DFT results

We ran rVV10 on the (11-20) surface of WC-type niobium nitride (P-6m2) (4.4 Å thick layer) (remark: doubtful: it includes the strain energy of another functional's geometry) and found that its γ_surf is 3.17 J m-2.

We ran PBEsol on a tantalum-for-molybdenum substitution (TaMo) in a sheet of SnMoS4 (doped with 16.7% tantalum) and found that its work function Φ is 5.97 eV.

We ran LDA on a lead-for-indium substitution (PbIn) in InNa3O2 (Pmmm) (substitution level 1/4) and found that its density of electronic states g(E) within roughly 0.4 eV on either side of the Fermi level is 0.237 states/eV per atom.

When Mg3Zn2CdS3Se3 (P31m) is calculated with PBEsol, the mean atomic volume is 23.4 A^3/atom.

We ran PBE on the (010) surface of tantalum pentoxide (Cmmm) (19.7 Å thick layer) and found that its γ_surf is 0.60 J m-2.

When the (001) surface of rutile WO2 (P42/mnm) (6.7 Å film) is calculated with PBEsol, the work function Φ is 4.03 eV. Experiment gives WO2 (P21/c) a work function of 4.95 eV.

When a (0001) film of Mn3Sn (about 8 Å thick) is calculated with vdW-DF-C09, the magnetic moment is 1.54 μ_B/atom.

When the (100) surface of Ga2AlAsSb2 (Imm2) (6.4 Å thick layer) is calculated with SCAN, the ionization energy is 4.87 eV.

When Te substituting for I (site 2 of 2) in Ru2Br3I3 (Amm2) (8.33% Te) is calculated with PBE+D3(BJ), the density of electronic states g(E) within roughly 0.4 eV on either side of the Fermi level is 0.681 states/eV per atom.

When neutral vanadium on the strontium site in Sr2ScVO6 (I4/m) (30 atoms per supercell) is calculated with PBEsol, the net spin magnetic moment per cell is 3 μB.

When the (100) surface of yttrium tantalate (P2_1) (15.3 Å thick layer) is calculated with PBE, the EA is 4.01 eV.

When Co4HfZrSi2Ge2 (Amm2) is calculated with PBEsol, the density of electronic states g(E) within roughly 0.4 eV on either side of the Fermi level is 0.628 states/eV per atom and the ΔE_mix vs. Cmmm Co4HfZrSi4 and Cmmm Co4HfZrGe4 is 1.938 meV atom⁻¹.

When tetragonal SiS2 (I-42d) is calculated with TPSS, the calculated E_g is 3.43 eV.

When a (010) slab of HfSnO4 (approximately 7 Å in thickness, {100}-oriented in the parent tetragonal frame, selenium in place of the outermost oxygen) is calculated with PW91, the EA is 5.22 eV.

When a (110) film of GaSb (about 9 Å thick, with As for the outermost Sb) is calculated with HSE06@PBE, the EA is 4.02 eV.

We ran SevenNet-0+D3(BJ) (machine-learned potential) on KRb3Na4Te4 (P-43m) and found that its mean atomic volume is 40.5 A^3/atom.